First-principles data

At the r2SCAN level, a (100)-oriented TiTaSiGe surface [No. 59] (3.6 Å thick film) (remark: doubtful: it includes the strain energy of another functional's geometry) shows a surface energy σ of 1.78 J/m2.
According to r2SCAN+rVV10, a two-dimensional (2D) nanosheet of alpha-MoO3 [No. 62] (1 layer thick) has a conduction band minimum below the vacuum level of 6.90 eV. When MoO3 (Pnma) is measured, the electron affinity is 6.4 eV.
At the PBE level, a (11-20)-oriented HfZr surface [No. 187] (6.3 Å thick film) shows a vacuum work function of 3.10 eV.
According to r2SCAN, the (010) surface of PtNiGe2 [P21/c] (8.9 Å film) has a calculated band gap of 0.00 eV.
At the r2SCAN level, the point defect N_C in B1 TiC (site fraction 1/16) shows an electronic DOS in a window of about ±0.4 eV centered on the Fermi energy of 0.144 states/eV per atom.
According to PBEsol, the (11-20) surface of Hg2AsI [R3m] (9.0 Å film) has an average nearest-neighbor distance ⟨dNN⟩ of 2.588 Å, a film thickness t from the outermost nuclear positions of 7.240 Å and a minimum interatomic distance of 2.487 Å.
According to PBE, a (110)-oriented MnRh surface [No. 221] (12.7 Å thick film) has a vacuum work function of 4.45 eV.
According to PBE, the point defect P_O in MnO2 [No. 102] (site fraction 1/24) has a total magnetic moment per cell of 3 μB and a maximum local spin moment of 2.898 μB.
At the r2SCAN+SOC level, the (100) surface of W3Ge2Si4 [C2/m] (11.9 Å film) (remark: doubtful: it includes the strain energy of another functional's geometry) shows a surface energy σ of 2.48 J/m2.
At the PBEsol level, Ta3NbCr8 [P3m1] shows an average volume per atom of 13.5 Å³ per atom.
At the PBEsol level, the neutral point defect Li_i in cubic SrTiO3 (40-atom supercell) shows a max. displacement of host atoms of 0.336 Å.
According to r2SCAN, MgScSe2I [No. 119] has a calculated max. energy gap near EF of 2.237 eV and a calculated E_gap (HOMO-LUMO) of 2.237 eV.
At the HSE06@PBE level, a (11-20) surface slab of CdZnO2 (thickness t ≈ 8 Å (ordered-cell indices), Hg substitution at the outermost Cd sites) shows a calculated lowest direct bandgap of 2.307 eV.
According to PBE, Au2CdHfSn2 [R3m] has an electronic DOS in a window of about ±0.4 eV centered on the Fermi energy of 0.269 states/eV per atom.
According to RPBE, a (001) surface slab of Ag (approximately 10 Å thick, with Cu on the outermost Ag sites) has an electronic DOS in a window of about ±0.2 eV centered on the Fermi energy of 0.283 states/eV per atom.
At the PBE level, the neutral point defect C_N (site 2 of 2) in Hf2TiCN2 [No. 44] (30-atom supercell) shows an average outward relaxation of the first-neighbor shell around the defect of -0.021 Å and a max. displacement of host atoms of 0.046 Å.